Calculations on Al on Ga's site next to a vacancy of O in β-Ga2O3 in C2/m (on the Ga site with 6 O neighbours at a mean 2.00 Å and the O site with 4 Ga neighbours at a mean 2.01 Å, net spin 0 μB at charge +2 and 1 μB at charge +1, in a metastable form at charge +1) with DFT (r2SCAN) (remark: one charge is never the lowest (negative U); it has rearranged away from the named sites; the pair isn't bound at some charges; the host also self-traps holes; such energies were too low in their lab check) yield a vertical emission energy for radiative hole capture at charge state +1 of 2.06 eV.